Simulation summary

| Formula | Symmetry | System | Functional | Remark | Number density of defects degrading the 300 K lattice thermal conductivity by 10% [cm^-3] | Number density of defects degrading the 300 K lattice thermal conductivity by 50% [cm^-3] |
|---|---|---|---|---|---|---|
| 3C-silicon carbide | F-43m | Fe_{Si} defect, charge +1, 1 unpaired electron, no free-carrier scattering | HSE06 (partly with r²SCAN force constants) + T-matrix and Boltzmann transport | the same calculation in r2SCAN missed its lab check on dopants that give free carriers; the defect's scattering is probably a little low; leaves out scattering by the defect's spin or reorientation; may not be converged in the phonon mesh; from a small supercell, whose images affect the defect strongly | 4.9e+18 | 1e+20 |
| zinc-blende GeSi | - | Al_{Ge} defect, ordered model, charge -1, no free-carrier scattering | HSE06 (partly with r²SCAN force constants) + T-matrix and Boltzmann transport | the same calculation in r2SCAN missed its lab check on dopants that give free carriers; the real, disordered material conducts heat much less well | 2e+19 | 2.5e+20 |